| Formula | Symmetry | Case | Theory | Remark | Result |
|---|---|---|---|---|---|
| wurtzite AlN | P63mc | C on N's site next to Ca on Al's site, in its lowest form at each charge | HSE06 hybrid DFT | not checked against measurements | formation energy change ΔE_form of the defect in charge state 0 for a -1.5% hydrostatic change in cell volume 288 meV; formation energy change ΔE_form of the defect in charge state 0 for a +1.5% hydrostatic change in cell volume -285 meV; change in defect formation energy at -2% biaxial strain in the (001) plane for charge state 0 528 meV; change in defect formation energy at +2% biaxial strain in the (001) plane for charge state 0 -630 meV; formation energy at -1% strain under [100] uniaxial stress relative to the unstrained crystal, charge state 0, energetically most favourable orientation 79 meV; formation energy at +1% strain under [100] uniaxial stress relative to the unstrained crystal, charge state 0, energetically most favourable orientation -140 meV |
| methyl-terminated OSG (SiCOH) with Me/Si ≈ 0.33 (Si₃₀C₁₀O₅₅H₃₀ cell) | - | reaction Si-CH3 + H2S → Si-SH + CH4 of one molecule with one Si-CH3 bond, a single typical 1.84 Å bond between the attacked Si (bound to 3 O, 1 C) and the leaving C (bound to 3 H, 1 Si, angles to the bond 107°, 113°, 114°) | transition-state theory on r2SCAN+rVV10 | not checked against measurements; the glass is a bond-switching model; may be several orders of magnitude too high; no tunnelling or back reaction | lg k at 25 °C (rate constant k in s⁻¹, reactant molecule already beside the bond) -33.8; log10 of the reaction rate per bond in s⁻¹ at 25 °C, in equilibrium with the gas at 1 bar -34.0 |
| shorted MIM capacitor with Ru(0001) electrodes and a tetragonal (P42/nmc) ZrO₂(100) dielectric | - | 8 cation planes thick, clamped to the polar phase's lattice, pseudocubic indices, fourfold axis in the plane along the polar phase's long axis, hcp Ru strained to fit the film, abrupt single-domain model | PBEsol with a finer k-mesh on r2SCAN+rVV10 geometries | not checked against measurements; the electrode is strained by up to 5.5%; the film's middle turned polar | ΔE vs. the same capacitor with a polar film 34 meV per formula unit |
| adsorbate-free Ta(110) | - | Pt atom (in C8H13Pt; bonded to 3 C, and to 4 Ta of the surface) of reacted Pt(MeCp)Me3 (split into C8H13Pt (on Ta) and CH3 (on Ta)), adsorbed at a surface density of 0.81 × 10¹⁴ per cm² | RPBE ΔSCF on r2SCAN+rVV10 geometries | its lab check passed, but had no case like this; its calibration, in a metal, may not carry over; other products may be lower; less sure for a transition metal in a compound | Pt 4f7/2 core-level binding energy relative to EF (calibrated against one experimental peak) 72.31 eV |
| monoclinic HfO₂ | - | N(O)–Zr(Hf) pair, charge +2, spin 1/2, on the O site with 3 Hf at a mean 2.08 Å, about C1 symmetry, nucleus: Hf with 7 O at 2.06 to 2.28 Å, 3.09 Å from the atom with the most spin | r2SCAN on HSE06 geometries | the isotropic part lacks core polarization | isotropic hyperfine coupling constant of ¹⁷⁷Hf 18.2 MHz; dipolar ¹⁷⁷Hf hyperfine coupling constant T (A∥ = a_iso + 2T) 1.54 MHz |
| Cl at the Σ13 (510)[001] STGB in bcc Mo | - | solute coverage of one atom per 0.76 nm² | RPBE | only its sign in r2SCAN was checked against measurements | Rice-Wang ΔW_sep per solute, no solute migration to a better surface site after cleavage (< 0 embrittling) -3.84 eV |
| hydroxylated rutile-SnO₂(110) carrying 4.7 terminal OH nm⁻² and 4.7 bridging OH nm⁻² | - | reaction O-H* + SnCl2 → O-SnCl* + HCl (first ligand exchange), cell cross-section 1.29 nm² parallel to the surface | HSE06-D3(BJ)//r2SCAN+rVV10 | not checked against measurements; other bonds change too; sensitive to the slab's thickness | energy of adsorption before reaction, with negative values for bound states -1.50 eV |
| Ir(acac)(cod) + SiHCl₃ → Ir(SiCl₃)(cod) + Hacac (gas phase) | - | Hacac: acetylacetone (enol), acac: acetylacetonate, cod: 1,5-cyclooctadiene | transition-state theory with Eckart tunneling on r2SCAN-D4//ωB97X-D3(BJ) | not checked against measurements | log10 k_HPL at 100 °C (k in cm³/molecule/s) -20.9; log10 k_HPL at 200 °C (k in cm³/molecule/s) -18.5; log10 k_HPL at 300 °C (k in cm³/molecule/s) -17.8; log10 k_HPL at 400 °C (k in cm³/molecule/s) -17.6 |
| oxygen vacancy near the interface between amorphous Al₂O₃ and ZnO(112̄0) | - | in a-Al₂O₃, 1.7 Å from interface 1, site bonded to 3 Al, EF at the ZnO VBM, referenced to molecular O₂ | r2SCAN meta-GGA | one site in one model; not checked against measurements | ΔEf, charge state +1 4.52 eV; ΔEf, charge state 0 6.41 eV |
| a-InGaZnO (In:Ga:Zn = 2:1:2) | - | O atom (neighbours Ga at 1.86 Å (which has 5 O), Zn at 1.89 Å (5 O), Zn at 1.90 Å (4 O); 3.94 Å from the defect) at an O vacancy (charge +2; the missing O was bonded to 3 In and 1 Zn; nearest metals Zn at 2.0 Å, In at 2.2 Å, In at 2.6 Å, Zn at 2.8 Å and In at 3.2 Å), broadening width 1 eV, energies corrected to reproduce the experimental peak in ZnO | LAK with a full core hole on r2SCAN geometries | such values missed their lab check; a learned potential made the glass | X-ray absorption peak energy Ep (O K edge, 5th of 6 peaks) 543.3 eV; X-ray absorption peak energy Ep (O K edge, 6th of 6 peaks) 547.1 eV |
| free-standing 1T-SnSe₂ monolayer with Sb at the Se site | - | - | rev-vdW-DF2 | a shallow level, mostly set by the cell's size; depends on the cell's size; such values missed their lab check | trap level Et − Ev (+/0) 0.40 eV; trap depth Ec − Et (+/0) 0.31 eV; ε(+1/0) − E_vac -5.77 eV |
| 4H-SiC | P6₃mc | Nb(Si) center, most favourable atomic arrangement for each defect charge | DD-r2SCAN | not checked against measurements | relaxation volume ΔV_rel of the 0 charge state 8.6 Å^3; strain derivative of the formation energy in charge state 0 under tensile biaxial strain in the (001) plane -292 meV/%; rate of change of the formation energy with uniaxial-stress tensile strain along [100], q = 0, lowest value over orientations -127 meV/%; dE_f/dε for uniaxial stress ∥ [100] (ε > 0 in tension, q = 0, max. over orientations) -95 meV/% |